First-principles data

compound & space group & case & method & remark & isotropic ²⁷Al hyperfine coupling a [MHz] & axial ²⁷Al hyperfine coupling b (A∥ = a + 2b) [MHz] \\
\hline
α-Al2O3 & R-3c & vacancy of O next to a vacancy of O, charge +1, spin 1/2, about Ci symmetry, nucleus: Al with 5 O at 1.80 to 1.97 Å, 2.92 Å from the atom with the most spin, mean of 2 alike & r²SCAN on HSE06 geometries & the isotropic part lacks core polarization & 27.9 & 4.89 \\